formula; symmetry; system; theory; remark; result
the gas-phase reaction SiH3OH → SiH2O + H2; -; -; transition-state theory on ωB97M(2)//PBE0-D3(BJ) with Lindemann falloff; the same calculation in ωB97M-V missed its lab check on main-group rates; base-10 logarithm of the reaction rate constant in s⁻¹ at 300 °C in N2 at 100 Pa -12.3
a free-standing (001) film of 6 cation layers cut from polar orthorhombic (Pca21) ZrO2; -; polar axis c, 1×2 cell, with 2 × (OH⁻ added on the positive face and H⁺ added on the negative face), doped with 1 Sr for Zr and 1 O vacancy per 53 Å² cell, dopants in the outermost cation layer at the polarization's negative face; PBEsol on r2SCAN+rVV10 geometries; the same calculation in r2SCAN+rVV10 missed its lab check; segregation energy from the film's middle (negative if favorable) -1.414 eV per Sr
rhombohedral ZnInGaO4; R3m, rhombohedral; As at the Zn position, ordered structure, +3 charge state; HSE06 hybrid DFT; its small supercell probably lowers the symmetry; "As–O distance to the 3 nearest O neighbors 1.71 Å; As–O stretching force constant for the 3 nearest O neighbors 24.9 eV/Å²; As–O distance (4th nearest O atom) 1.73 Å; As–O stretching force constant for the 4th nearest O atom 20.9 eV/Å²; As–O distance (5th nearest O atom) 2.57 Å; As–O stretching force constant for the 5th nearest O atom -3.1 eV/Å²"
gaseous Rh(CO)3(NO)⁻; -; doublet, anion of: tricarbonyl(nitrosyl)rhodium; ωB97X-D3(BJ); -; "highest Hirshfeld spin density on any one CO ligand 0.06; Hirshfeld spin population on the nitrosyl ligand 0.98"
Lu-doped wurtzite GaN with Lu on 16.7% of cation sites; -; (0001)-oriented film at 0% biaxial strain, single Ga40Lu8N48 special quasirandom structure; r2SCAN+rVV10; not checked against measurements; kt² 4.9 %
Ga dangling bond (backed by three N) with added OH near the interface of SiO2 on the polar faces of GaN; -; 0.7 Å deep in GaN, interface 1, Ga-face (0001) GaN/SiO2; HISS; "one site in one model; shallow levels aren't counted; a lower structure may be missing; the passivant also bonds to other atoms; the defect moves or rebonds away from this site"; "q(EF = E_VBM), GaN 2 e; charge state with the lowest formation energy for EF at the CBM of GaN 0.00 e"
Cu(111) (clean surface); -; bis(cyclopentadienyl)dimethylhafnium adsorbed, 0.88 nm² supercell; transition-state theory on rev-vdW-DF2//r2SCAN+rVV10; this method missed its lab check on desorption; "Arrhenius parameter Ea of molecular desorption at 250 °C 0.62 eV; log10[k_des,mol (s⁻¹)] at 150 °C 9.9; log10[k_des,mol (s⁻¹)] at 250 °C 11.3; log10[k_des,mol (s⁻¹)] at 350 °C 12.3; log10[k_des,mol (s⁻¹)] at 450 °C 12.9"
amorphous HfO2 with 6.7 OH per nm²; -; "reaction [C2H5O]* + HfCl4 → Cl* + [C2H5O]HfCl3 at a full inhibitor layer of ethanol (bound by EtOH + OH* → C2H5O* + H2O; 5.9 per nm²), 1.19 nm² cell, gas at 10 Pa"; transition-state theory on optB88-vdW//r2SCAN+rVV10; "not checked against measurements; in the adsorbed product the ligand only bridges to the surface; one patch of a glass that a learned potential made; with estimated vibrations"; "Arrhenius activation energy for desorption of the gaseous product at 250 °C 0.78 eV; decadic logarithm of the rate constant for release of the gaseous product from the surface in s⁻¹ at 250 °C 12.5"
an isolated pair of neutral Ga and Ba atoms; -; lowest electronic state found, relative to the separate atoms; scalar-relativistic PBE0; not checked against measurements; "interatomic potential at 1.3 Å 58.55 eV; interatomic potential at 1.4 Å 40.44 eV; interatomic potential at 1.5 Å 27.99 eV; interatomic potential at 1.6 Å 19.39 eV; interatomic potential at 1.8 Å 9.253 eV; interatomic potential at 2 Å 4.253 eV"
Hf2Si2O5N2 in non-crystalline form; -; reaction Hf-N + NH3 → Hf-NH2 + H-N of one molecule with one Hf-N bond, one bond chosen as representative, 2.38 Å long, coordination 4 O + 2 N at the attacked Hf and 2 Si + 2 Hf at the leaving N, angles to the bond at that N 94°, 96°, 141°; PBE0-D3(BJ) on r2SCAN+rVV10 geometries; "the same calculation in r2SCAN+rVV10 missed its lab check on reaction energies; a learned potential made the glass; other bonds change too; the search is unsure in glasses with a metal"; energy of the product minus that of the free molecule plus the empty glass 0.56 eV
β-Si3N4(0001) with 6.0 OH/nm² and 6.0 NH/nm²; -; reaction O-H* + Ru(EtCp)(dmpd) → O-Ru(dmpd)* + EtCpH (Ru(EtCp)(dmpd) = (2,4-dimethylpentadienyl)(ethylcyclopentadienyl)ruthenium), 1.50 nm² supercell, gas pressure 10 Pa; transition-state theory on HSE06-D3(BJ)//r2SCAN+rVV10; "r2SCAN+rVV10 missed its lab check on sticking probabilities; the slab has a lower form; with estimated vibrations"; log10 of the rate constant from the adsorbed state in s⁻¹ at 250 °C -5.6
pristine α-Al2O3(0001); -; ordered monolayer of the carboxylic acid C19H38O2 (R-COOH → RCOO* + H*, R = octadecyl, H* on a surface anion), packing density 2.56 molecules/nm², 1 per supercell; r2SCAN+rVV10 on rev-vdW-DF2 geometries; "this kind of calculation missed its lab check; such changes were mostly too negative; a surface atom has sunk, which raises the work function, and another form may be as low"; Φ_coated − Φ_uncoated (step in E_vac at zero band bending) 0.88 eV
gaseous AlCl3(NHMe2); -; name: trichloro(dimethylamine)aluminium; CCSD(T)//ωB97X-D3(BJ); not checked against measurements; "first vertical ionization energy 11.01 eV; adiabatic IE to a weakly bound cationic complex of fragments 9.77 eV"
H2O + SiH2(OH)(AsH2) → SiH2(OH)2 + AsH3 (in water); -; un-ionized molecules at 1 M in pure water, without explicit solvation; r2SCAN-D4/SMD//B3LYP-D4; checked against only a few measurements; free-energy change ΔG from reactants to products at 25 °C -78.7 kJ mol⁻¹
adlayer of tmm on Al/Ru-terminated RuAl(110); -; 1.01 nm² cell, tmm: trimethylenemethane; RPBE//rev-vdW-DF2; "not checked against measurements; a forced packing, past saturation"; "ΔEf per adsorbate at 4.9 nm^-2 vs. CH4(g) and H2(g), mean 5.89 eV; ΔEf per adsorbate at 5.9 nm^-2 vs. CH4(g) and H2(g), mean 6.48 eV"
hydrogen interstitial close to the amorphous Al2O3/amorphous InGa3Zn2O8 interface; -; 0.1 Å deep in the amorphous InGa3Zn2O8 measured from interface #2, number of bonds: 1 to O for charge +1 e, 1 to Ga and 1 to In for charge -1 e; HSE06 hybrid DFT; "one site in one model; one charge is only metastable; the glass itself may hold the carrier; includes a wider rearrangement of the stack; this method missed its lab check; includes rebonding"; offset ΔQ of the potential energy minima in the configuration coordinate diagram, +1/-1 19.9 amu^½ Å
H-transfer step from adsorbed CH3CNHCH3 to the Ru(0001) surface, CH3CNHCH3* → CH3CNHCH2* + H*; -; -; rev-vdW-DF2; this method missed its lab check; forward activation barrier from the adsorbed reactant 0.76 eV
diamond cubic Si; -; Ru on a lattice site, neutral charge state; r2SCAN meta-GGA; -; Ru off-site displacement Δr 0.00 Å
4H-SiC; P63mc; Ge on C's site, 4H polytype, hexagonal (h) C site, charge +1, 1 unpaired electron, no free-carrier scattering, 1e20 defects/cm³, 300 K, relaxation-time approximation; HSE06 (partly with r2SCAN force constants) + T-matrix and Boltzmann transport; "the same calculation in r2SCAN missed its lab check on dopants that give free carriers; the defect's scattering is probably a little low; leaves out scattering by the defect's spin or reorientation; rough, as its electronic state depends on the k-points; the force constants are rough"; "frequency at which the cumulative κL reaches 50% of its total 2.4 THz; phonon mean free path (MFP) at which cumulative κ reaches 50% of the total 1600 nm"
the reaction SiFI3* → SiI3* + F* on Si-terminated PtSi(011) (axes b < a < c); -; -; harmonic transition-state theory on optB88-vdW//rev-vdW-DF2; "the same calculation in rev-vdW-DF2 missed its lab check on barriers; the path may rise further; only an estimate, as no saddle converged; further bonds break past the saddle"; base-10 logarithm of the reactive sticking coefficient at 300 °C -0.2
reaction WBr5(g) + 3/2 Si3H8(g) → WSi2(s) + 5/2 SiBr2(g) + 6 H2(g); -; -; rev-vdW-DF2; this method missed its lab check, putting depositions too far uphill; "electronic contribution to the reaction energy -1.23 eV; reaction Gibbs energy at 200 °C with all gaseous species at partial pressures of 1 bar -4.81 eV; reaction Gibbs energy at 300 °C with all gaseous species at partial pressures of 1 bar -5.47 eV; reaction Gibbs energy at 400 °C with all gaseous species at partial pressures of 1 bar -6.14 eV"
gas-phase reaction ReI2 → ReI + I; -; -; CCSD(T)//PBE0-D3(BJ); a ground state's spin is unsure; bond-breaking enthalpy at 298 K 319.8 kJ mol⁻¹
amorphous In-Ga-Zn oxide (In:Ga:Zn = 1:3:6); -; "O atom (neighbours Zn at 1.93 Å (which has 4 O), Zn at 2.03 Å (4 O), In at 2.17 Å (5 O), In at 2.29 Å (4 O); 2.9 Å from the defect) at an O vacancy (charge +1; the missing O was bonded to 1 In and 2 Zn; nearest metals In at 2.0 Å, Zn at 2.5 Å, Zn at 2.9 Å, Zn at 2.9 Å and Zn at 3.0 Å)"; LAK on r2SCAN geometries; "a learned potential made the glass; it may ionize in a larger cell; this form is never the stable one in HSE06"; "spin-up minus spin-down s-electron count in the atomic PAW sphere 0.008 electrons; atomic p spin population (PAW sphere) 0.037 electrons"
reaction intermediate (WOCl4 + BH3 → WH(BH2O)Cl4, addition, gas phase); -; 2S+1 = 1, both reactant-side and product-side bonds present; r2SCAN-D4//ωB97X-D3(BJ); not checked against measurements; ΔH(298 K) relative to separated reactants -66.6 kJ mol⁻¹
wurtzite AlN with In on 41.7% of the cation sites; -; stress-free, one quasi-random Al28In20N48 cell; r2SCAN+rVV10; this method missed its lab check; kt² 5.2 %
cubic AlN; F-43m, cubic; arsenic replacing nitrogen at the intrinsic stacking fault on the (111) plane, q = 0; PBEsol on rescaled r2SCAN geometries (VASP); not checked against measurements; "ΔE_seg (site adjacent to the fault plane, nearest position, negative = segregation favored) 0.240 eV; segregation energy at the lowest-energy site near the fault (negative = bound) -0.062 eV"
splitting of surface-bound NH3 into surface-bound NH2 and H on the iridium (111) surface already carrying 1.9 ethylcyclopentadienyl ligands per square nanometer; -; surface cell area 1.61 nm²; rev-vdW-DF2; "this method missed its lab check on clean surfaces' barriers; the clean surface's cell may differ in width"; difference in gas-referenced transition-state energy between the covered and clean surfaces (covered − clean) 0.27 eV
adsorbed HN(CH3)2 on Hf/N-terminated HfN(100); -; -; detailed balance with unit sticking on rev-vdW-DF2; "this method missed its lab check on binding energies; the program warned about an electronic state"; "common logarithm of the desorption rate coefficient k_des in s⁻¹ at 200 °C 4.8; common logarithm of the desorption rate coefficient k_des in s⁻¹ at 300 °C 6.9; common logarithm of the desorption rate coefficient k_des in s⁻¹ at 400 °C 8.3"
a Si dangling bond (backed by two O and one Si) near the interface of SiO2 on Si(110); -; 1.4 Å into the amorphous SiO2 from interface 1, total charge 0, reaction: Si-H → bare Si + H in a nearby bond; r2SCAN meta-GGA; "one path at one site in one model; the bonds that change differ from those named; the same calculation in HSE06 missed its lab check"; EFS − EIS 2.53 eV
W(110) with 5.3 Cl per nm² on its terrace; -; etch step *WOCl3 + *Cl → WOCl4(g) (the W is an adatom, and takes Cl from the terrace), 1.13 nm² cell; RPBE//r2SCAN+rVV10; not checked against measurements; "activation energy 0.57 eV; backward barrier from an intermediate 0.04 eV; overall barrier including desorption (largest rise from any state to a later one) 2.40 eV"
amorphous SiO2 surface with OH at an areal density of 4.1 nm⁻²; -; "O atom (in C4H10O2Si; bonded to C and Si; one of 2 alike) of the adsorbed product of the step O-H* + O-Si(OEt)3* → (O)2Si(OEt)2* + EtOH (earlier: Si(OEt)4 binds at O-H and loses OEt as EtOH), coverage 0.69 × 10¹⁴ cm⁻²"; r2SCAN+rVV10; "one small patch, and a learned potential made the glass; the surface is metastable, as it has a lower form; the product may have lower forms"; "internuclear distance of the oxygen-carbon bond 1.44 Å; internuclear distance of the oxygen-silicon bond 1.61 Å; vertical position with respect to the top non-H surface atom prior to adsorption 1.9 Å"
gaseous W(CO)5(CNMe); -; name: pentacarbonyl(methyl isocyanide)tungsten; binary-encounter-Bethe (BEB) theory on Hartree-Fock orbitals with an ωB97M-V threshold; "not checked against measurements; its ionization threshold is unsure; Hartree-Fock's electronic state may differ from DFT's"; "total electron impact ionisation cross-section at 50 eV 22.2 Å²; total electron impact ionisation cross-section at 70 eV 24.3 Å²; total electron impact ionisation cross-section at 100 eV 24.4 Å²; total electron impact ionisation cross-section at 200 eV 20.3 Å²; total electron impact ionisation cross-section at 500 eV 12.4 Å²; total electron impact ionisation cross-section at 1000 eV 7.67 Å²"